DFT results

PBEsol gives Nd2CuO4 (space group #139) a lattice parameter a of 3.895 angstrom, a c-axis length of 11.76 angstrom, a mass density of 7.745 g cm⁻³ and a mean nearest-neighbor separation of 2.148 angstrom. As measured, it has a = 3.939 Å (Nd2CuO4 type) and a density of 7.3 g/cm³ (tetragonal). PET-OMAD-S (machine-learned potential) gives R8 Si (space group R-3) (at 7.5 GPa) a lowest zone-center optical phonon frequency (negative if imaginary) of 46.14 1/cm.